DFT results

Within r²SCAN, monoclinic MgAl2Te4 in #5 is found to have a directionally averaged hole effective mass (harmonic mean) of 0.434 m0.